compound, space group, method, D_calc [g/cm³], cohesive energy of the solid [eV atom⁻¹], density of states at the Fermi level [per eV per atom]
WMo2Rh6Zn, "Amm2, #38", r2SCAN meta-GGA, 12.39, 5.54, 0.78